Computed values

[DFT-r2SCAN] PaSc2Co2 (Immm): V/N = 18.1 Å3/atom
[DFT-r2SCAN] ScRh2In (P4/mmm): ΔEf = -0.91 eV per atom
[DFT-r2SCAN] Na4Be(NH2)6 (Fdd2): nitrogen 2p occupation number per atom = 4.5, VBM-referenced center of mass of the occupied N 2p partial DOS = -3.02 eV, hydrogen 1s occupation number per atom = 0.5, VBM-referenced center of mass of the occupied H 1s partial DOS = -5.80 eV
[DFT-r2SCAN] Ni12Al3As (P4/mmm): maximum integrated spin magnetization within an atomic sphere = 0.37 μ_B
[DFT-r2SCAN] V5Ni4P4 (I4/m): σ_abs/V for a small spherical nanoparticle in water at λ = 400–700 nm = 13 μm²/μm³, σ_abs/V for a small spherical nanoparticle in water at λ = 700–1350 nm = 4.6 μm²/μm³
[DFT-r2SCAN] CsRbAl2As2O7 (Imm2): nearest-neighbour Al–O distance = 1.73 Å, nearest-neighbour As–O distance = 1.76 Å, nearest-neighbour Rb–O distance = 2.96 Å, nearest-neighbour Cs–O distance = 3.17 Å
[DFT-r2SCAN] CaMg4Cu (Pmma): real relative permittivity (n² − k²) at 633 nm = -21, imaginary permittivity ε″ at 633 nm = 16
[DFT-r2SCAN] HfZr2Pd4As4 (Pm): elastic stiffness constant C44 = 57.0 GPa, elastic stiffness constant C55 = 50.3 GPa, elastic stiffness constant C66 = 71.1 GPa, elastic stiffness constant C15 = 1.3 GPa, elastic stiffness constant C25 = 1.8 GPa, elastic stiffness constant C35 = 5.7 GPa